{"formula": "YBi2Cu2O4", "sg": "I4/mmm", "xc": "r2SCAN+rVV10", "formation energy from the elements [eV per atom]": -1.43}
{"formula": "tetragonal ScTc₄Ge₂", "sg": "#136", "xc": "PBEsol", "formation energy from the elements [eV per atom]": -0.38}
{"formula": "trigonal Zr₅Pb₂B₈", "sg": "#156", "xc": "r2SCAN", "formation energy from the elements [eV per atom]": -0.73}
{"formula": "La2Se3", "sg": "Pnma", "xc": "HSE06+D3", "formation energy from the elements [eV per atom]": -2.37, "lab value": "La2Se3 (cubic, I-43d): formation enthalpy = -933 kJ/mol (298 K)"}
{"formula": "hexagonal Nb₂PSe₂", "sg": "#194", "xc": "PBEsol", "formation energy from the elements [eV per atom]": -0.98}
{"formula": "orthorhombic CsOsO₄", "sg": "#60", "xc": "r2SCAN+rVV10", "formation energy from the elements [eV per atom]": -1.39}
{"formula": "orthorhombic PdPtHgPb", "sg": "#63", "xc": "r2SCAN", "formation energy from the elements [eV per atom]": -0.20}
{"formula": "FeGeO3", "sg": "C2/m", "xc": "r2SCAN", "formation energy from the elements [eV per atom]": -1.58}
{"formula": "KNaGa2O(BO3)2", "sg": "P-31c", "xc": "r2SCAN", "formation energy from the elements [eV per atom]": -2.33}
{"formula": "Ba2Sr4C9", "sg": "C2/m", "xc": "r2SCAN", "formation energy from the elements [eV per atom]": -0.15}
{"formula": "rhombohedral CuNiO₂", "sg": "#166", "xc": "r2SCAN", "formation energy from the elements [eV per atom]": -0.94}
{"formula": "tetragonal NaMn₅Ir₄As", "sg": "#129", "xc": "r2SCAN", "formation energy from the elements [eV per atom]": -0.51}
{"formula": "monoclinic Sr₃Ge₂As₄", "sg": "#10", "xc": "r2SCAN", "formation energy from the elements [eV per atom]": -0.90}
{"formula": "GaAl5Sb6", "sg": "P31m", "xc": "r2SCAN+rVV10", "formation energy from the elements [eV per atom]": -0.22}
{"formula": "triclinic Cs₂Ba₄CuZn₄Ge₄Si₂₅", "sg": "#1", "xc": "r2SCAN", "formation energy from the elements [eV per atom]": -0.20}
{"formula": "hexagonal Hf₂TaW₃", "sg": "#194", "xc": "r2SCAN", "formation energy from the elements [eV per atom]": -0.10}